{"compound": "beta-Si3N4", "space_group": "P63/m", "system": "Au on Si's site, charge +1, spin 1, about C1 symmetry, nucleus: N with 2 Si at 1.74 to 1.75 Å and 1 Au at 2.04 Å, 2.98 Å from the atom with the most spin", "method": "HSE06 hybrid DFT", "isotropic ¹⁴N hyperfine coupling a [MHz]": 5.42, "axial ¹⁴N hyperfine coupling b (A∥ = a + 2b) [MHz]": 4.13, "quadrupole coupling eQVzz/h of ¹⁴N [MHz]": 4.89, "field-gradient asymmetry η": 0.80, "net spin on the atom (in its Voronoi cell) [electrons]": 0.143, "net s spin on the atom (in its PAW sphere) [electrons]": 0.006}
{"compound": "wurtzite gallium nitride", "system": "complex formed by a B atom occupying a Ga lattice site and interstitial N (B_Ga–N_i), charge +2, spin 1/2, about Cs symmetry, nucleus: N with 1 B at 1.47 Å and 3 Ga at 1.98 to 2.12 Å, 2.41 Å from the atom with the most spin", "method": "r2SCAN on HSE06 geometries", "remark": "in a test radical the isotropic part was over 25% off the all-electron value", "isotropic ¹⁴N hyperfine coupling a [MHz]": 7.01, "axial ¹⁴N hyperfine coupling b (A∥ = a + 2b) [MHz]": 1.51}
{"compound": "wurtzite aluminum nitride", "space_group": "P6_3mc", "system": "Al-on-N antisite defect (AlN), charge 0, spin 1, about C3v symmetry, nucleus: N with 4 Al at 1.86 to 1.92 Å, 3.4 Å from the atom with the most spin, mean of 3 alike", "method": "r2SCAN on HSE06 geometries", "remark": "in a test radical the isotropic part was over 25% off the all-electron value", "isotropic ¹⁴N hyperfine coupling a [MHz]": 1.88, "axial ¹⁴N hyperfine coupling b (A∥ = a + 2b) [MHz]": 0.56}
{"compound": "4H-silicon carbide", "space_group": "P6_3mc", "system": "complex formed by a F atom occupying a C lattice site and a N atom occupying a C lattice site (FC–NC), 4H polytype, charge -1, spin 1/2, on the hexagonal site of C and the quasi-cubic site of C, about C1 symmetry, nucleus: N with 3 Si at 1.73 to 1.80 Å, part of the defect, 3.96 Å from the atom with the most spin", "method": "HSE06 hybrid DFT", "isotropic ¹⁴N hyperfine coupling a [MHz]": 0.01, "axial ¹⁴N hyperfine coupling b (A∥ = a + 2b) [MHz]": 0.10, "quadrupole coupling eQVzz/h of ¹⁴N [MHz]": -3.11, "field-gradient asymmetry η": 0.09, "net spin on the atom (in its Voronoi cell) [electrons]": 0.001}
{"compound": "orthorhombic Si2N2O (disilicon dinitride oxide)", "space_group": "Cmc2_1", "system": "Zn atom occupying a Si lattice site (ZnSi), charge 0, spin 1, about C1 symmetry, nucleus: N with 2 Si at 1.73 to 1.74 Å and 1 Zn at 1.99 Å, with the most spin, mean of 2 alike", "method": "PBEsol on HSE06 geometries", "isotropic ¹⁴N hyperfine coupling a [MHz]": 8.05, "axial ¹⁴N hyperfine coupling b (A∥ = a + 2b) [MHz]": 12.6, "quadrupole coupling eQVzz/h of ¹⁴N [MHz]": 2.79, "net spin on the atom (in its Voronoi cell) [electrons]": 0.566}